First-principles data

## CaCO₃ (C2, monoclinic)
r2SCAN results
calculated Eg^dir: 5.81 eV

## TaVO5 (P4/n)
r2SCAN+U results
remark: without LO-TO splitting
maximum zone-center phonon frequency (no LO-TO splitting): 992 cm⁻¹

## CaMn4O5 (I-4)
r2SCAN+U results
E_form: -2.19 eV/atom

## CoGe (P6̄2m, hexagonal)
r2SCAN results
net magnetic moment μ: 0.00 μB/atom